Simulation summary

HSE06 hybrid DFT gives NaLiPd2F6 (space group R3) a calculated band gap of 3.79 eV.